Ti2TaVSi4 [Pmm2] was studied in r2SCAN+SOC, where its electronic density of states near the Fermi level (within about 0.4 eV) equals 0.520 states/eV per atom.